A C–Na defect pair (C_O–Na_i) in alpha-quartz silicon(IV) oxide (#154) (charge -1, atom: Na with 5 O at 2.14 to 2.61 Å and 1 Si at 2.74 Å, part of the defect) was studied in PBEsol ΔSCF on r2SCAN geometries (remark: such values missed their lab check, which had only other elements), where its core-level Na 1s binding-energy shift (relative to interstitial Na at charge +1) equals -2.54 eV.